DFT results

According to HSE06 ΔSCF on r2SCAN+rVV10 geometries, an N atom (in C8H24N4Ta; bonded to 2 C and Ta, and to Hf of the surface; one of 2 alike) of the adsorbed product of the step Ta(NMe2)5 → Ta(NMe2)4* + NMe2* on pristine monoclinic HfO2(-111) (coverage 0.76 per nm²) (remark: its lab check passed, but had no case like this; the product may have lower forms) has a N 1s BE (vs. E_vac of the adsorbate-free surface, one-point calibration to experiment) of 403.58 eV.
According to r2SCAN ΔSCF on r2SCAN+rVV10 geometries, an N atom (in a molecule with no bond to the surface; bonded to H and 2 Si) of intact adsorbed SiMe3(NHSiMe3) on amorphous Si3N4 with 4.3 NH2 and 4.3 NH per nm² (coverage 0.86 per nm²) (remark: its lab check passed, but had no case like this; one small patch, and a learned potential made the glass; the surface is metastable, as it has a lower form) has a N 1s BE (vs. E_vac of the adsorbate-free surface, one-point calibration to experiment) of 401.46 eV, a N 1s binding energy shift relative to the substrate peak of 0.44 eV, an initial-state N 1s chemical shift referenced to the substrate signal of -0.07 eV and a core-hole screening contribution to the N 1s BE shift relative to the substrate signal of 0.51 eV.
At the PBEsol ΔSCF on r2SCAN+rVV10 geometries level, a surface N atom (bonded to 4 Al; 0.1 Å below the adsorbate-free surface's top heavy atom) beside intact adsorbed W(CO)6 on pristine AlN(10-10) (coverage 1.08 per nm²) (remark: its lab check passed, but had no case like this; at best metastable, as a reacted form is lower; a bond of the surface opens) shows a N 1s BE (vs. E_vac of the adsorbate-free surface, one-point calibration to experiment) of 401.32 eV and a N 1s binding energy shift relative to the substrate peak of -0.03 eV.
At the PBEsol ΔSCF on r2SCAN+rVV10 geometries level, an N atom (bonded to 2 C and Hf, and to Ta of the surface; N-C 1.47 to 1.49 Å, N-Hf 2.28 Å, N-surface Ta 2.32 Å; one of 2 alike) of intact adsorbed Hf(NEtMe)4 on clean (100) facet of the cubic polymorph of TaN (distorted structure) (coverage 0.65 per nm²) (remark: its lab check passed, but had no case like this; the thin slab distorts; the surface is metastable, as it has a lower form; the slab is probably too thin, so it may be 0.4 eV off; the hole is probably overscreened in this small cell) shows a BE(N 1s) relative to the Fermi edge with single-line experimental calibration of 399.23 eV and a N 1s binding energy shift relative to the substrate peak of 0.60 eV.
At the RPBE ΔSCF on r2SCAN+rVV10 geometries level, an N atom (in a molecule with no bond to the surface; bonded to 2 H and C) of intact adsorbed aniline on ruthenium (0001) bearing a complete H adlayer in the fcc positions (coverage 0.99 per nm²) (remark: its lab check passed, but had no case like this) shows a BE(N 1s) relative to the Fermi edge with single-line experimental calibration of 399.03 eV.
According to r2SCAN ΔSCF on r2SCAN+rVV10 geometries, an N atom (in C5H16NSi, which has no bond to the surface; bonded to H, 2 C and Si; donating an H bond to O) of reacted SiMe3(NMe2) (turned into C5H16NSi (with H from the slab, with no bond to the surface)) on α-quartz SiO2(10-10) (vicinal silanol density 7.6 nm⁻²) (coverage 0.76 per nm²) (remark: its lab check passed, but had no case like this; other products may be lower) has a N 1s BE (vs. E_vac of the adsorbate-free surface, one-point calibration to experiment) of 406.28 eV.
At the r2SCAN ΔSCF on r2SCAN+rVV10 geometries level, an N atom (bonded to 2 C and Ti; one of 2 alike) of intact adsorbed Ti(NMe2)4 on pristine GaAs(110) (coverage 0.74 per nm²) (remark: its lab check passed, but had no case like this) shows a N 1s BE (vs. E_vac of the adsorbate-free surface, one-point calibration to experiment) of 403.30 eV.
At the PBEsol ΔSCF on r2SCAN+rVV10 geometries level, an N atom (bonded to H and 2 Si, and to Ge of the surface) of intact adsorbed SiMe3(NHSiMe3) on bare Ge(100) slab with p(2×2) dimer buckling (coverage 0.78 per nm²) (remark: its lab check passed, but had no case like this) shows a N 1s BE (vs. E_vac of the adsorbate-free surface, one-point calibration to experiment) of 403.76 eV.
According to r2SCAN ΔSCF on r2SCAN+rVV10 geometries, an N atom (bonded to 2 C and Si; one of 3 alike) of intact adsorbed SiH(NMe2)3 on pristine (001) facet of C54-type TiSi2 (coverage 0.64 per nm²) (remark: its lab check passed, but had no case like this; the thin slab distorts; the surface is metastable, as it has a lower form; the hole is probably overscreened in this small cell) has a BE(N 1s) relative to the Fermi edge with single-line experimental calibration of 399.43 eV.
At the PBEsol ΔSCF on r2SCAN+rVV10 geometries level, an N atom (bonded to 2 N, and to Co of the surface) of intact adsorbed benzotriazole on bare CoSi2(111), ending in a Si-Co-Si trilayer (coverage 0.91 per nm²) (remark: its lab check passed, but had no case like this) shows a BE(N 1s) relative to the Fermi edge with single-line experimental calibration of 400.71 eV.
At the HSE06 ΔSCF on r2SCAN+rVV10 geometries level, an N atom (in C4H12InN2; bonded to 2 C and In) of the adsorbed product of the step O-H* + In(NMe2)3 → O-In(NMe2)2* + HNMe2 on hydroxylated (0001) surface of wurtzite ZnO with 5.6 bridging OH groups per nm² (coverage 0.92 per nm²) (remark: its lab check passed, but had no case like this; the slab has an unscreened polarization field; the slab's own field lowers the top's lines by roughly 0.2 eV against the substrate's; the product may have lower forms) shows a N 1s BE (vs. E_vac of the adsorbate-free surface, one-point calibration to experiment) of 400.45 eV.
According to r2SCAN ΔSCF, an N atom (bonded to 5 Ta at 2.18 to 2.29 Å; 3.2 Å from the defect's centre; in the electrode's outer plane) at N on O's site (2.1 Å into the amorphous HfO2 from the electrode's outer plane) in a stack of TaN(001)/a-HfO2/TaN(001) (+4.8 O/nm²) (remark: atoms' shifts narrowly missed their lab check; one small model of the interface; the stack has a lower, rebuilt form; includes a wider rearrangement of the stack) has a N 1s XPS peak position in binding energy (EF = 0, calibrated to one measured peak) of 397.83 eV and a N 1s XPS chemical shift from the mean line of the electrode interior in the defect-free stack of -0.20 eV.